hexagonal Ti16C8BiAs7 (P-6m2, no. 187) was studied in DFT-r2SCAN, where its compression modulus equals 174 GPa. Rb3CuO2 (P21/c) was studied in DFT-HSE06, where its calculated smallest direct gap equals 3.06 eV and its calculated SOC-corrected band gap equals 3.05 eV.